DFT results

| compound | space group | system | method | mean density of states in a window of roughly ±0.4 eV centred on E_F [states/eV per atom] |
|---|---|---|---|---|
| NbSiC2 | Cm | point defect Sb_Si (site 2 of 2), under +1.2% of biaxial strain in the (11-20) plane (on the ordered crystal's own axes), 25% Sb | r²SCAN | 0.300 |